Computed values

α-cristobalite SiO2(101) with 4.9 Q3 silanols (single Si-OH) per nm², reaction O-Ti(C5H5)(NMe2)2* + O3 → O-Ti(NMe2)2(C5H5O3)* (oxidant's insertion; following O-H* + TiCp(NMe2)3 → O-Ti(C5H5)(NMe2)2* + HNMe2; the grafted Ti is bonded to one O of the surface), surface supercell of 1.63 nm²
functional: r2SCAN+rVV10
remark: not checked against measurements; a higher saddle may lie on the way; one determinant describes ozone poorly
transition-state energy (relative to the separated reactants): -0.29 eV
reverse barrier: 0.72 eV

vitreous Zr2Al2O7, reaction Al-O + H2 → Al-H + H-O of one molecule with one Al-O bond, one site selected for a low-lying product, d(Al–O) = 1.81 Å, attacked Al with 5 O neighbors, leaving O with 2 Al and 1 Zr, ∠ at O = 104° and 136° from this bond
functional: r2SCAN+rVV10
remark: barely checked against measurements; a learned potential made the glass; probably about 0.2 eV too low, to judge by coupled cluster on molecules; the search is unsure in glasses with a metal; the attacked bond doesn't fully break
transition-state energy (relative to the free gas and the empty glass): 1.75 eV
activation barrier (from the molecule's lowest state beside the bond): 0.82 eV

Ge(100)-(2×1), with one Br on each dimer atom, etch step (*Ge)2(*GeBr)GeBr + Br(g) → Ge-Br-Ge, with the radical bridging the two atoms whose bond has parted (Br• breaking the Ge-Ge dimer bond), 1.28 nm² cell
functional: RPBE//r2SCAN+rVV10
remark: r2SCAN+rVV10 missed its lab check on barriers; a barrierless path may exist; semilocal DFT tends to lower or remove radicals' barriers; the saddle may be that of another motion; without the halogen atom's spin-orbit coupling
transition-state energy (relative to the separated reactants): 0.34 eV

vitreous La2Si2O7, reaction La-O + NH3 → La-NH2 + H-O of one molecule with one La-O bond, attack at La in 8-fold O coordination, breaking a typical 2.64 Å bond to O, which has 1 Si and 3 La nearest neighbors and bond angles of 94°, 98° and 113° with that bond
functional: rev-vdW-DF2 on r2SCAN+rVV10 geometries
remark: barely checked against measurements; a learned potential made the glass; other bonds change too; probably about 0.2 eV too low, to judge by coupled cluster on molecules; the search is unsure in glasses with a metal; the attacked bond doesn't fully break; a higher saddle may lie on the way
transition-state energy (relative to the free gas and the empty glass): 1.77 eV
activation barrier (from the molecule's lowest state beside the bond): 1.50 eV

vitreous GeO2, reaction Ge-O + HBr → Ge-Br + H-O of one molecule with one Ge-O bond, one scissile bond of 1.75 Å selected for a low-lying transition state, with 4 O around the target Ge and 2 Ge around the leaving O, whose other bond is at 127° to it
functional: r2SCAN on r2SCAN+rVV10 geometries
remark: barely checked against measurements; a learned potential made the glass; probably about 0.2 eV too low, to judge by coupled cluster on molecules; the highest of 2 saddles
transition-state energy (relative to the free gas and the empty glass): 0.21 eV
activation barrier (from the molecule's lowest state beside the bond): 0.46 eV

amorphous SiOCN containing 11 atomic percent hydrogen (modeled as Si40O40N18C10H14), reaction Si-N + HBr → Si-Br + H-N of one molecule with one Si-N bond, minimum over the sampled bonds of this type
functional: rev-vdW-DF2 on r2SCAN+rVV10 geometries
remark: barely checked against measurements; the glass is a bond-switching model; probably about 0.2 eV too low, to judge by coupled cluster on molecules; the attacked bond doesn't fully break
transition-state energy (relative to the free gas and the empty glass): 0.11 eV

a-Si:H supercell of composition H12Si108 (hydrogen atomic fraction 10%), reaction Si-H + HBr → Si-Br + H2 of one molecule with one Si-H bond, one typical site, bond length 1.5 Å, first shell of attacked Si: H 1.50 Å, Si 2.38 Å, Si 2.39 Å, Si 2.41 Å, first shell of leaving H: 1 Si
functional: PBE0-D3(BJ) on r2SCAN+rVV10 geometries
remark: barely checked against measurements; a learned potential made the glass; some cells of the glass have a lower form; probably about 0.2 eV too low, to judge by coupled cluster on molecules
transition-state energy (relative to the free gas and the empty glass): 1.02 eV

vitreous GeSe2, reaction Ge-Se + HF → Ge-F + H-Se of one molecule with one Ge-Se bond, minimum over the sampled bonds of this type
functional: r2SCAN+rVV10
remark: barely checked against measurements; a learned potential made the glass; probably about 0.2 eV too low, to judge by coupled cluster on molecules
transition-state energy (relative to the free gas and the empty glass): 0.35 eV

vitreous Si4O5N2, reaction Si-O + HCl → Si-Cl + H-O of one molecule with one Si-O bond, minimum over the sampled bonds of this type
functional: rev-vdW-DF2 on r2SCAN+rVV10 geometries
remark: barely checked against measurements; a learned potential made the glass; probably about 0.2 eV too low, to judge by coupled cluster on molecules
transition-state energy (relative to the free gas and the empty glass): 0.09 eV

vitreous La2Hf2O7, reaction La-O + H2O → La-OH + H-O of one molecule with one La-O bond, minimum over the sampled bonds of this type
functional: r2SCAN on r2SCAN+rVV10 geometries
remark: barely checked against measurements; a learned potential made the glass; probably about 0.2 eV too low, to judge by coupled cluster on molecules; the search is unsure in glasses with a metal; the attacked bond doesn't fully break; the energy may include a settling of the glass
transition-state energy (relative to the free gas and the empty glass): -0.70 eV